DFT results

zinc-blende mercury telluride (110), d_slab = 13.8 Å / r2SCAN / surface energy σ: 0.15 J m⁻²
NaSbO2 (sodium antimonite) in C2/c / TPSS / reciprocal of the direction-averaged inverse hole effective mass: 0.918 m_e
HfZrSi4 (100) in Pmma, d_slab = 5.5 Å / PBE / surface energy σ: 1.62 J m⁻²
Sn4SeS3Te4, free-standing 2D crystal / PBE+D3(BJ) (remark: doubtful) / workfunction: 5.08 eV